Computed values

HfTa2TiSe8, P_{Se} defect (site 1 of 8) in a sheet, 1 out of 32; HSE06 (remark: doubtful: the cells may differ in a second way, such as a distortion that only some of them made, so their differences needn't come from the stated change); work function φ 5.14 eV
BaAg2GeS4 [I222]; r²SCAN; theoretical direct gap Eg,dir 1.158 eV
Al2BP3 [Imm2], (100) surface, 5.4 Å film; HSE12s; conduction band minimum below the vacuum level 5.09 eV
monoclinic Fr3Cu2AgSb2 [#12]; r²SCAN+SOC; E_f -0.29 eV atom⁻¹
tetragonal Heusler MnRh2Sb, (100) facet, 8.2 Å thick film; PBEsol; net magnetization 1.06 Bohr magnetons per atom
NbSe [P-6m2]; WC; theoretical Eg 0.00 eV
tetragonal Mg2MnAu9 [#123], neutral Mg_{Au} defect (site 1 of 4), relative to the pure elements, supercell of 24 atoms; r²SCAN; formation enthalpy -0.68 eV
monoclinic Hf4NbC2N3 [#8], (010) facet, 9.0 Å thick film; r²SCAN; surface energy 1.71 J/m²
cubic Sr2SnTiO6 [#225]; HSE06; theoretical Eg 4.89 eV
tetragonal BaAg2GaGe [#129], neutral V_{Ba} defect, 30-atom host supercell; r²SCAN; mean radial displacement of the defect's first coordination shell (positive outward) -0.069 Å; largest host-atom relaxation distance 0.215 Å
trigonal Rb2LiRhBr6 [#164], (11-20) facet, 10.9 Å thick film; HISS; conduction band minimum below the vacuum level 3.95 eV
Ba8ZnGa2 [C2/m]; PET-OMat-S (machine-learned potential); volume 44.5 Å^3/atom
tetragonal zircon BiVO4 [I41/amd], As substituting for V, 1 in 6; HSE06; theoretical largest energy gap near the Fermi level 3.829 eV; theoretical ε(lowest unoccupied) − ε(highest occupied) 3.829 eV
hexagonal Y2Fe3Si [#194], Gd_{Y} defect, 1 out of 12; PBEsol; substitutional energy 0.15 eV
rhombohedral TiNb5C3 [#146]; SOGGA; density of electronic states g(E) within roughly 0.4 eV on either side of the Fermi level 0.619 states/eV per atom
tetragonal Pt10CdSbSi2 [#139]; HSE06; theoretical Eg 0.00 eV
Sn2PtSe6 [P-31m], neutral F interstitial, 27-atom cell, from the pure elements; SevenNet-l3i5 (machine-learned potential) (remark: doubtful: it includes the strain energy of another functional's geometry); formation enthalpy -1.64 eV
tetragonal Ta5Fe [#123], (110) facet, 9.0 Å thick film; BEEF-vdW; density of electronic states g(E) within roughly 0.2 eV on either side of the Fermi level 1.054 states/eV per atom; spin polarisation of the electronic states near the Fermi level 1.85 %; maximum local spin moment 1.081 μ_B
rhombohedral Y2Pt6P [#166], (0001) facet, 11.3 Å thick film; PBEsol; work function φ 4.82 eV
Mn4Al3Zn [Im-3m]; RPA@PBEsol (remark: doubtful: it includes the strain energy of another functional's geometry); E_f -0.15 eV atom⁻¹
rhombohedral Co2AgAl4 [#166], (11-20) facet, 7.0 Å thick film; PBEsol; surface energy 1.65 J/m²
orthorhombic Sc2ZrNiAu2Al3 [#38], (010) facet, 18.7 Å thick film; PBEsol; density of electronic states g(E) within roughly 0.2 eV on either side of the Fermi level 0.594 states/eV per atom
monoclinic Al2Nb2C3 [#12]; PBEsol; volume 11.5 Å^3/atom
monoclinic VPt4Pd2 [#12]; SevenNet-0 (machine-learned potential); bulk elastic modulus 210 GPa